Computed values

LAK predicts that Ba2Pb4HfO8 (I4/mmm) (under an applied pressure of 9 GPa) has a theoretical band gap of 1.18 eV. HSEsol gives Sc4AsSe4 (C2/m) (constrained to the Sc4AsTe4 lattice) a theoretical band gap of 0.00 eV.